Calculated properties

Formula	Case	Functional	Remark	Mean adsorption energy (per adsorbate, negative for favorable adsorption) at a surface density of 0.7 nm⁻² [eV]	Mean adsorption energy (per adsorbate, negative for favorable adsorption) at a surface density of 1.3 nm⁻² [eV]	Mean adsorption energy (per adsorbate, negative for favorable adsorption) at a surface density of 2.0 nm⁻² [eV]
an adlayer of iPr-dad on Si-terminated NiSi2(111)	1.54 nm² cell, iPr-dad: 1,4-diisopropyl-1,4-diazabutadiene	r2SCAN+rVV10//rev-vdW-DF2	not checked against measurements	-2.99	-3.07	-2.30